Calculated properties

rev-vdW-DF2 on r2SCAN+rVV10 geometries gives one CO2 molecule in non-crystalline As2Se3 (at one cell's bottleneck, centred 2.23 Å from the nearest atom of the undisturbed glass, closest contact C to As 2.92 Å) (remark: not checked against measurements; a learned potential made the glass; a lower path may be missing) an E_a for permeation (highest transition state on the easiest route through the glass vs. the free gas) of 0.85 eV and a diffusion barrier (highest point on the lowest-barrier path through the glass, relative to the lowest-energy site) of 0.95 eV.